Calculated properties

* ordered CaZn0.5Cd0.5Si [C2/m]: vdW-DF-C09 (remark: doubtful: it includes the strain energy of another functional's geometry) energy of mixing ΔE_mix (reference states: CaZnSi and CaCdSi, both in space group P63/mmc) 7.709 meV per atom